Computed values

At the PBEsol level, ThRu2SiP in I4mm shows a volume of 16.4 Å³ per atom.
According to r2SCAN+rVV10, Cs3CdBr4Cl in I4/mcm has a volume of 38.0 Å³ per atom.